Calculated properties

We ran HISS on interstitial H near the interface of nitrided SiO2 on the polar faces of 4H-SiC (3.5 Å into the amorphous SiO2 from interface 1, the Si face, (0001), of 4H-SiC against nitrided SiO2, bonded to 1 O at charge +1, bonded to 1 Si at charge -1, Fermi level at the VBM of 4H-SiC, against H2 molecules) (remark: one site in one model; its depth differs with its charge; not checked against measurements) and found that its defect formation energy in charge state +1 is -1.02 eV.